ordered Ag$_{2}$HgSnSe$_{1.5}$S$_{2.5}$ (P1)
functional: r2SCAN meta-GGA
energy of mixing from Ag2HgSnSe4 and Ag2HgSnS4 in the Pmn21 structure: 0.675 meV/atom